Simulation summary

| Formula | System | Method | Result |
|---|---|---|---|
| Cl-covered Si(111) with one adatom bound to each topmost Si | etch step (*Si)3SiCl + MeOH(g) → (*Si)3Si(OCH3) + HCl(g) (MeOH replacing Cl), A_cell = 1.15 nm² | r2SCAN+rVV10 | zero-point contribution to the activation barrier measured from the adsorbed reactant 0.02 eV; ZPE correction to the transition-state energy relative to the separated reactants 0.05 eV; vibrational zero-point correction to ΔE_ads of the unreacted molecule 0.03 eV; ZPVE term in ΔEr (sep. reactants → sep. products) -0.10 eV |
| hydroxylated (101) surface of α-cristobalite SiO₂, 4.9 OH nm⁻², all single silanols | reaction O-HfCl3* + H2O → O-HfCl2(OH)* + HCl (co-reactant's ligand exchange; following O-H* + HfCl4 → O-HfCl3* + HCl; the grafted Hf is bonded to one O and one OH of the surface), in-plane supercell area 1.63 nm² | r2SCAN+rVV10 | ZPE contribution to the surface reaction barrier Ea, referenced to the adsorbed reactant -0.14 eV; zero-point energy correction to the transition-state energy relative to the separated reactants -0.03 eV; zero-point vibrational contribution to ΔE_ads in the pre-reaction state 0.11 eV; change in the reaction energy on including ZPE, for separated reactants going to separated products -0.08 eV |